Calculated properties

When Mn2Se3 (space group R-3) is calculated with DFT-r2SCAN, the electronic density of states near the Fermi level (within about 0.4 eV) is 0.477 states/eV per atom, the spin polarization near the Fermi level is 29.72 % and the maximum atom-resolved spin moment is 3.684 μ_B.

We ran r²SCAN+rVV10 on YMnCrSi2 (space group I-4m2) and found that its electronic density of states near the Fermi level (within about 0.4 eV) is 0.431 states/eV per atom, its spin polarization near the Fermi level is 7.08 % and its maximum atom-resolved spin moment is 3.447 μ_B.

We ran MACE-MPA-0 (machine-learned potential) on the point defect In<sub>B</sub> in magnesium boronitride (space group P4/mmm) (1 in 8) and found that its substitution energy is 4.56 eV.

We ran WC on SnSi<sub>7</sub>C<sub>8</sub> (space group Pmm2) and found that its theoretical largest energy gap near the Fermi level is 0.903 eV and its theoretical ε(lowest unoccupied) − ε(highest occupied) is 0.903 eV.

We ran DFT (LDA) on Cu<sub>9</sub>Al<sub>2</sub>In (space group Immm) (remark: doubtful: it includes the strain energy of another functional's geometry) and found that its formation energy from the elements is -0.12 eV atom⁻¹.

We ran SCAN+rVV10 on the point defect H<sub>i</sub><sup>×</sup> in ZrTiTa<sub>2</sub>Si<sub>8</sub> (space group Amm2) (36-atom cell, from the pure elements) (remark: doubtful: it includes the strain energy of another functional's geometry) and found that its formation enthalpy is 1.16 eV.

We ran AM05 on the (001) facet of indium(I) tetraiodoindate(III) (space group Pnna) (5.5 Å film) and found that its theoretical lowest direct band-gap energy E<sub>dir</sub> is 2.345 eV.

We ran DFT-r2SCAN on the (001) facet of tolovkite (IrSbS) (12.1 Å film) and found that its theoretical band gap E<sub>g</sub> is 0.58 eV.

We ran vdW-DF3-opt2 on Br substituting for Te (site 10 of 10) in Ge2Bi2Te5 (space group P1) (1 in 20) (remark: doubtful: it includes the strain energy of another functional's geometry) and found that its substitution energy is -0.73 eV.

When the (10-11) facet of ScInO (space group R-3m) (11.8 Å film) is calculated with r²SCAN+D3(BJ), the surface energy γ is 1.02 J/m2.

We ran DFT-r2SCAN on the (010) facet of VMo<sub>4</sub> (space group C2/m) (4.4 Å film) and found that its surface energy γ is 2.99 J/m2.

When the (110) surface of BaSc4Al5 (space group P4/mmm) (9.8 Å film) is calculated with HSE03, the vacuum work function is 3.04 eV.